First-principles data

At the SevenNet-0 (machine-learned potential) level, SrCaMn$_2$Bi$_4$ (space group P4mm, No. 99) (remark: not the ground state) shows a volume of 29 Å³/atom.
At the PBE+D3(BJ) level, TiZrS4 (space group P3m1) (+0.75% uniaxial strain along [11-20]) shows a lattice constant a of 3.517 Å, a lattice constant c of 11.41 Å, a density of 3.614 g/cm³, a mean distance to the nearest neighbour of 2.485 Å, a shortest distance from Ti to its first shell of neighbours of 2.434 Å and a longest distance from Ti to its first shell of neighbours of 2.450 Å.